DFT results

compound & case & theory & remark & trap energy ET − EV for the +1/0 transition, with respect to the ZnO valence band [eV] & (+1/0) charge transition level below the CBM of ZnO [eV] & (+1/0) charge transition level above the a-Al2O3 VBM [eV] & trap level (+1/0) below EC of a-Al2O3 [eV] & trap energy ET − EV for the +1/-1 transition, with respect to the ZnO valence band [eV] & (+1/-1) charge transition level below the CBM of ZnO [eV] \\
\hline
interstitial H near the interface of amorphous Al2O3 on ZnO(11-20) & z = 1.9 Å into a-Al2O3 (z = 0 at interface 1), nearest bonded atoms 1 O at q = +1 and 1 Al at q = -1 & HSE & one site in one model; one charge is only metastable; this method missed its lab check & 5.45 & -2.93 & 5.30 & 0.14 & 3.58 & -1.05 \\